Compound & Symmetry & Method & Result \\
\hline
CuS$_{2}$O$_{6}$F$_{2}$ & P$\bar{1}$, #2 & r2SCAN+U+rVV10 & mean Bader effective charge Q$_{B}$ of Cu 1.43 e; mean Bader effective charge Q$_{B}$ of S 4.10 e; mean Bader effective charge Q$_{B}$ of O -1.36 e; mean Bader effective charge Q$_{B}$ of F -0.72 e \\
BaOsH$_{9}$ & P6$_{3}$/mmc, #194 & DFT-r2SCAN & mean Bader effective charge Q$_{B}$ of Ba 1.42 e; mean Bader effective charge Q$_{B}$ of Os 0.75 e; mean Bader effective charge Q$_{B}$ of H -0.24 e \\
K$_{3}$Ca$_{2}$UO$_{6}$ & C2/m, #12 & r2SCAN+U & mean Bader effective charge Q$_{B}$ of K 0.81 e; mean Bader effective charge Q$_{B}$ of Ca 1.55 e; mean Bader effective charge Q$_{B}$ of U 2.71 e; mean Bader effective charge Q$_{B}$ of O -1.37 e \\
Gd3O4Br & Cmcm & DFT-r2SCAN & mean Bader effective charge Q$_{B}$ of Gd 2.12 e; mean Bader effective charge Q$_{B}$ of O -1.39 e; mean Bader effective charge Q$_{B}$ of Br -0.80 e \\
BaPtAgIn & R3m, #160 & DFT-r2SCAN & mean Bader effective charge Q$_{B}$ of Ba 1.30 e; mean Bader effective charge Q$_{B}$ of Pt -1.23 e; mean Bader effective charge Q$_{B}$ of Ag -0.41 e; mean Bader effective charge Q$_{B}$ of In 0.34 e \\
perovskite KVF3 & Pm-3m & r2SCAN+U & mean Bader effective charge Q$_{B}$ of K 0.90 e; mean Bader effective charge Q$_{B}$ of V 1.61 e; mean Bader effective charge Q$_{B}$ of F -0.84 e \\
Ba$_{4}$PbTi$_{3}$O$_{12}$ & Im$\bar{3}$m, #229 & DFT-r2SCAN & mean Bader effective charge Q$_{B}$ of Ba 1.58 e; mean Bader effective charge Q$_{B}$ of Pb 2.18 e; mean Bader effective charge Q$_{B}$ of Ti 2.32 e; mean Bader effective charge Q$_{B}$ of O -1.29 e \\
Sr$_{2}$NBr & P6$_{3}$/mmc, #194 & r2SCAN+rVV10 & mean Bader effective charge Q$_{B}$ of Sr 1.42 e; mean Bader effective charge Q$_{B}$ of N -2.01 e; mean Bader effective charge Q$_{B}$ of Br -0.84 e \\